Computed values

La₅Ge₃ (space group P6₃/mcm, hexagonal) / r2SCAN, from the optical spectrum / conduction-electron plasma energy: 1.77 eV
Sc₃S₂ (space group R3̄m, rhombohedral) / r2SCAN+rVV10, from the optical spectrum / conduction-electron plasma energy: 2.68 eV
Ca₃Au₄ (space group R3̄, rhombohedral) / r2SCAN+rVV10, from the optical spectrum / conduction-electron plasma energy: 3.54 eV
Ba₇In₃O₂ (space group I4/mmm, tetragonal), wavelength: 555, thickness: 200 / r2SCAN+rVV10, from the optical spectrum / conduction-electron plasma energy: 1.69 eV
WZnAl₂ (space group I4/mmm, tetragonal), wavelength: 633, thickness: 10 / r2SCAN, from the optical spectrum / conduction-electron plasma energy: 2.33 eV
Sc₄SbTe₃ (space group I4/mmm, tetragonal) / r2SCAN, from the optical spectrum / conduction-electron plasma energy: 4.17 eV
MnGaAl (space group Amm2, orthorhombic) / r2SCAN, from the optical spectrum / conduction-electron plasma energy: 3.18 eV
La₂Rh₂Sn (space group C2/c, monoclinic) / r2SCAN, from the optical spectrum / conduction-electron plasma energy: 2.53 eV
Hg2Cd (space group I4/mmm) / r2SCAN, from the optical spectrum / conduction-electron plasma energy: 7.80 eV
NbRuB (space group Pmma) / r2SCAN, from the optical spectrum / conduction-electron plasma energy: 3.29 eV
Ca₂MgPd₂ (space group Immm, orthorhombic) / r2SCAN, from the optical spectrum / conduction-electron plasma energy: 5.12 eV
hexagonal AgNiO₂ (space group P6₃/mmc, hexagonal) / r2SCAN, from the optical spectrum / conduction-electron plasma energy: 2.76 eV
Mg₅FeRh₆ (space group P4/mmm, tetragonal) / r2SCAN, from the optical spectrum / conduction-electron plasma energy: 5.75 eV
C15 CaNi₂ (space group Fd3̄m, cubic) / r2SCAN, from the optical spectrum / conduction-electron plasma energy: 3.30 eV
Sc2RhIn (space group Fm-3m) / r2SCAN+rVV10, from the optical spectrum / conduction-electron plasma energy: 4.91 eV
LiCu₂Ge (space group Fm3̄m, cubic), wavelength: 633, thickness: 10 / PBEsol, from the optical spectrum / conduction-electron plasma energy: 7.66 eV